Calculated properties

[HSE06, with the vacuum from r²SCAN+rVV10] Cu3 Se2 Ta1 Te2(100) slab (Cmm2): HSE06 ionization potential = 4.78 eV, HSE06 electron affinity of the most stable surface = 3.01 eV
[HSE06] Ba1 H6 Li2 Ra1 (Fm-3m): calculated smallest direct gap = 3.33 eV
[HSE06] Ca1 F6 Mg2 (Pnma): volume = 12.0 Å³ per atom
[PBE] L10 PtZn(110) slab: γ_surf = 1.54 J/m^2